Simulation summary

compound  symmetry  theory  renormalized Coulomb parameter μ* at a phonon frequency of 25 meV
rhombohedral Pd3BH  R3c  a calculation of the electrons' pair interaction (RPA screening on LDA's bands, with Morel-Anderson retardation)  0.07